First-principles data

Q: What does derived from perturbation theory for the dielectric response (r²SCAN) give for V2O5 (C2)?
A: The maximum principal refractive index n_max is 2.66 and the largest principal value of Z*(V) is 9.74 e.

Task: estimate the derived from perturbation theory for the dielectric response (r²SCAN) result for PbGeTe2 (R3m).
Answer: maximum principal refractive index n_max 5.58 and average Ge BEC 5.99 e

Q: What does derived from perturbation theory for the dielectric response (r²SCAN) give for Sc2Sn3Te6 (C2/m)?
A: The maximum principal refractive index n_max is 5.10 and the average Sn BEC is 6.64 e.

Q: What does derived from perturbation theory for the dielectric response (r²SCAN) give for TlBiTe2 (P6_3/mmc)?
A: The maximum principal refractive index n_max is 4.59 and the average Bi BEC is 6.51 e.